Task: estimate the r²SCAN result for K₂Ra₂BaO₄ (Cm).
Answer: formation energy per atom -2.1 eV per atom

Task: estimate the r²SCAN result for ScCu3Al2 (P6/mmm).
Answer: formation energy per atom -0.3 eV per atom

Task: estimate the r²SCAN+rVV10 result for CuMgZnTe₃ (C2/m).
Answer: formation energy per atom -0.4 eV per atom

Task: estimate the r²SCAN result for Sc₈As₃Se₄ (C2/m).
Answer: formation energy per atom -1.6 eV per atom

Q: What does r²SCAN+rVV10 give for KYGeS₃ (P2₁/m)?
A: The formation energy per atom is -1.5 eV per atom.

Task: estimate the r²SCAN result for VNiSb (F-43m).
Answer: formation energy per atom -0.2 eV per atom

Task: estimate the r²SCAN+rVV10 result for chalcopyrite silver aluminum sulfide (I4̄2d).
Answer: formation energy per atom -0.9 eV per atom

Q: What does r²SCAN give for RbKSc18Zr8O4 (Pmm2)?
A: The formation energy per atom is -0.7 eV per atom.